Computed values

Formula	Case	Theory	Remark	log10(rate on oxidised W / rate on SiO2) at 150 °C	log10(rate on oxidised W / rate on SiO2) at 250 °C	log10(rate on oxidised W / rate on SiO2) at 350 °C
model W native-oxide surface (amorphous WO3, 4.1 OH sites/nm²) with respect to amorphous SiO2 (4.1 OH sites/nm²)	initial uptake of trichloro(cyclopentadienyl)hafnium with no inhibitor, precursor pressure at the surface 10 Pa	transition-state theory on rev-vdW-DF2//r²SCAN+rVV10 (no better than guessing on published processes)	this method missed its lab check on sticking probabilities; first steps on ideal surfaces, not a film's selectivity; one patch of a glass that a learned potential made; the slab has a lower form; this approach missed its lab check on selectivity; uptake on SiO2 may be too low	0.6	0.4	0.3